DFT results

## amorphous SiO2 with 4.1 OH per nm², C atom (in C8H20HfO4; bonded to 3 H and C; C-C 1.52 Å; one of 3 alike) of reacted Hf(OEt)4 (split into C6H15HfO3 (on O) and C2H5O (on Si)), coverage 0.34 per nm²
PBEsol ΔSCF on r2SCAN+rVV10 geometries results
remark: not checked against measurements; one small patch, and a learned potential made the glass; the surface is metastable, as it has a lower form; other products may be lower
core-level C 1s binding-energy shift (relative to C bonded to 3 H and C in gaseous Hf(OEt)4): -0.70 eV

## bare α-Al2O3(0001), C atom (bonded to H, C and N; C-C 1.37 Å, C-N 1.37 Å) of intact adsorbed pyrrole, coverage 0.73 per nm²
r2SCAN ΔSCF on r2SCAN+rVV10 geometries results
remark: not checked against measurements
core-level C 1s binding-energy shift (relative to C bonded to H, N and C in gaseous pyrrole): -0.03 eV
initial-state part of the C 1s shift (relative to C bonded to H, N and C in gaseous pyrrole): 0.92 eV
final-state (screening) part of the C 1s shift (relative to C bonded to H, N and C in gaseous pyrrole): -0.95 eV

## Ru(0001) with 1 ML of H in fcc sites, C atom (in C11H24N3Zr, which has no bond to the surface; bonded to 3 H and N; C-N 1.45 Å; one of 5 alike) of reacted ZrCp(NMe2)3 (turned into C11H24N3Zr (with H from the slab, with no bond to the surface)), θ = 0.99 nm⁻²
r2SCAN ΔSCF on r2SCAN+rVV10 geometries results
remark: not checked against measurements; other products may be lower; the hole is probably overscreened in this small cell; a charge-transfer final state, so the main line may lie higher
C 1s XPS chemical shift vs. C bonded to 3 H and N in gas-phase CpZr[N(CH3)2]3 (adsorbate-free surface work function added): 0.78 eV
final-state (screening) part of the C 1s shift (relative to C bonded to 3 H and N in gaseous ZrCp(NMe2)3, after adding the adsorbate-free surface's work function): -1.61 eV

## hydroxylated monoclinic HfO2(001), with 7.6 bridging OH per nm², C atom (in C2H3O2; bonded to 2 O and C) of reacted acetic acid (split into C2H3O2 (on Hf) and H (on O)), coverage 0.95 per nm²
r2SCAN ΔSCF on r2SCAN+rVV10 geometries results
remark: not checked against measurements; other products may be lower; less sure, as electrons probably drifted into a level that the hole pulls down
C 1s core-level shift (CLS) from the line of C with bonds to 2 O and to C in gas-phase AcOH: -1.65 eV
relaxation contribution to the C 1s chemical shift, referenced to carbon bonded to 2 O and one C in the free AcOH molecule: -1.73 eV

## clean Mo(110), C atom (in C10H24MoN3; bonded to 3 H and N; one of 2 alike) of reacted Mo(NtBu)2(NMe2)2 (split into C10H24MoN3 (on Mo) and C2H6N (on Mo)), θ = 0.65 nm⁻²
PBEsol ΔSCF on r2SCAN+rVV10 geometries results
remark: not checked against measurements; other products may be lower
core-level C 1s binding-energy shift (relative to C bonded to 3 H and N in gaseous Mo(NtBu)2(NMe2)2, after adding the adsorbate-free surface's work function): -0.61 eV